[r²SCAN] CsIn₃ [I4̄m2, #119]: K/μ = 1.59, P-wave velocity VP = 2.90 km s⁻¹, transverse wave speed cT = 1.70 km s⁻¹, average elastic wave velocity vm = 1.88 km s⁻¹, Debye characteristic temperature = 170 K, minimum lattice thermal conductivity κ_min = 0.32 W/(m K)